- Al$_{3}$Ni$_{2}$ (P-3m1, no. 164), V_Ni-V_Al divacancy: RPBE + transition-state theory with r2SCAN vibrations (remark: the same calculation in r2SCAN missed its lab check on diffusion in compounds; a lower path may exist) log10(D$_{defect}$,c / cm² s⁻¹) at 300 °C -12.8
- niobium trialuminide (I4/mmm, no. 139), Al vacancy, TiAl3 prototype, Pearson symbol tI8: r2SCAN + transition-state theory with r2SCAN vibrations (remark: this method missed its lab check on diffusion in compounds) log10 of the defect diffusivity in the basal plane in cm²/s at 300 °C -10.6
- Ti adatom on Al-terminated Cmmm Al2Ti(001), ideally cleaved at the most stable terminating plane, a shorter than b: r2SCAN + transition-state theory with r2SCAN vibrations (remark: this method missed its lab check on pure metals' adatoms; its lowest form is Ti on Al's site plus Al adatom; uses lower magnetic states in which it wasn't relaxed; this ideal face wouldn't be stable in equilibrium) log10 of the surface-defect hopping diffusivity in cm²/s at 300 °C, parallel to [100] -11.8, log10 of the surface mass-transport diffusivity δD (cm³/s) at 100 °C along [100], stoichiometric crystal -36.5, log10 of the surface mass-transport diffusivity δD (cm³/s) at 300 °C along [100], stoichiometric crystal -27.0, log10 of the surface mass-transport diffusivity δD (cm³/s) at 400 °C along [100], stoichiometric crystal -24.3
- dizirconium silicide (I4/mcm, no. 140), V_Zr-V_Si divacancy: r2SCAN + transition-state theory with r2SCAN vibrations (remark: this method missed its lab check on diffusion in compounds; its lowest form is 2 × Si vacancy plus Si on Zr's site; uses lower magnetic states in which it wasn't relaxed) log10(D$_{defect}$,c / cm² s⁻¹) at 300 °C -10.7
- the Si vacancy on Pd/Si-terminated Fe2P-type Pd2Si(11-21), top atoms shifted to the lowest form found in the cut's own cell: PBEsol + transition-state theory with r2SCAN vibrations (remark: the same calculation in r2SCAN missed its lab check on pure metals' adatoms; the vibrations may not be converged with the k-points; a lower path may exist; may depend on the cell's size; the crystal distorts easily, so it may depend on the cell; may be far off, as the crystal is nearly unstable; an unusually large prefactor, for which the harmonic approximation is untested) log10 of the surface-defect hopping diffusivity in cm²/s at 300 °C, parallel to [11-2] -20.5, log10 of the surface mass-transport diffusivity δD (cm³/s) at 100 °C along [11-2], stoichiometric crystal -52.4, log10 of the surface mass-transport diffusivity δD (cm³/s) at 300 °C along [11-2], stoichiometric crystal -36.8, log10 of the surface mass-transport diffusivity δD (cm³/s) at 400 °C along [11-2], stoichiometric crystal -32.4
- dinickel silicide (Pnma, no. 62), V_Ni-V_Si divacancy: r2SCAN + transition-state theory with r2SCAN vibrations (remark: this method missed its lab check on diffusion in compounds; a lower path may exist) log10(D$_{defect}$,c / cm² s⁻¹) at 300 °C -11.7
- Al$_{3}$Ni$_{5}$ (Cmmm, no. 65), Al self-interstitial, cell chosen so that a < b: RPBE + transition-state theory with r2SCAN vibrations (remark: the same calculation in r2SCAN missed its lab check on diffusion in compounds; its lowest form is Al on Ni's site plus Ni interstitial; a lower path may exist) base-10 logarithm of the a-axis defect diffusivity in cm²/s at 300 °C -8.7
- the Au adatom on Au-terminated fluorite AuAl2(100), ideal cut, lowest-energy termination: r2SCAN + transition-state theory with r2SCAN vibrations (remark: this method missed its lab check on pure metals' adatoms; its lowest form is Al vacancy plus Al adatom plus Au adatom; this ideal face wouldn't be stable in equilibrium) log₁₀(D$_{d}$ / cm² s⁻¹) at 300 °C -12.5
- the Si adatom on Lu/Si-terminated CrB-type LuSi(001), ideal cut: RPBE + transition-state theory with r2SCAN vibrations (remark: the same calculation in r2SCAN missed its lab check on pure metals' adatoms; this ideal face wouldn't be stable in equilibrium) log10 of the surface-defect hopping diffusivity in cm²/s at 300 °C, parallel to [100] -13.5
- tantalum trialuminide (I4/mmm, no. 139), Ta_Al-V_Al pair, TiAl3 prototype, Pearson symbol tI8: PBEsol + transition-state theory with r2SCAN vibrations (remark: the same calculation in r2SCAN missed its lab check on diffusion in compounds) log10(D$_{defect}$,c / cm² s⁻¹) at 300 °C -17.3
- Rh2Si (Pnma), Rh-Si divacancy: PBEsol + transition-state theory with r2SCAN vibrations (remark: the same calculation in r2SCAN missed its lab check on diffusion in compounds; a lower path may exist) log10(D$_{defect}$,c / cm² s⁻¹) at 300 °C -12.6
- TiSi (Pnma), Si vacancy: PBEsol + transition-state theory with r2SCAN vibrations (remark: the same calculation in r2SCAN missed its lab check on diffusion in compounds) base-10 logarithm of the a-axis defect diffusivity in cm²/s at 300 °C -25.4
- the Ni vacancy on Ni/Si-terminated MnP-type NiSi(010), ideal cut: r2SCAN + transition-state theory with r2SCAN vibrations (remark: this method missed its lab check on pure metals' adatoms; its lowest form is Si vacancy plus Ni vacancy plus Si on Ni's site plus Ni adatom; a lower path may exist; a lower form of the defect may exist; this ideal face wouldn't be stable in equilibrium) log10 of the surface-defect hopping diffusivity in cm²/s at 300 °C, parallel to [100] -7.3, log10 of the surface mass-transport diffusivity δD (cm³/s) at 100 °C along [100], stoichiometric crystal -20.2, log10 of the surface mass-transport diffusivity δD (cm³/s) at 300 °C along [100], stoichiometric crystal -16.1, log10 of the surface mass-transport diffusivity δD (cm³/s) at 400 °C along [100], stoichiometric crystal -15.0
- hafnium disilicide (Cmcm, no. 63), Si vacancy: RPBE + transition-state theory with r2SCAN vibrations (remark: the same calculation in r2SCAN missed its lab check on diffusion in compounds) log10(D$_{defect}$,b / cm² s⁻¹) at 300 °C -15.3
- the Al vacancy on Al-terminated L12 Al3Lu(110), ideal cut, lowest-energy termination: PBEsol + transition-state theory with r2SCAN vibrations (remark: the same calculation in r2SCAN missed its lab check on pure metals' adatoms; this ideal face wouldn't be stable in equilibrium) log10 of the surface-defect hopping diffusivity in cm²/s at 300 °C, parallel to [001] -7.7, log10 of the surface mass-transport diffusivity δD (cm³/s) at 100 °C along [001], stoichiometric crystal -23.7, log10 of the surface mass-transport diffusivity δD (cm³/s) at 300 °C along [001], stoichiometric crystal -18.8, log10 of the surface mass-transport diffusivity δD (cm³/s) at 400 °C along [001], stoichiometric crystal -17.4
- ditantalum silicide (I4/mcm, no. 140), Ta self-interstitial: RPBE + transition-state theory with r2SCAN vibrations (remark: the same calculation in r2SCAN missed its lab check on diffusion in compounds; its lowest form is Ta on Si's site plus Si interstitial) log10(D$_{defect}$,c / cm² s⁻¹) at 300 °C -16.1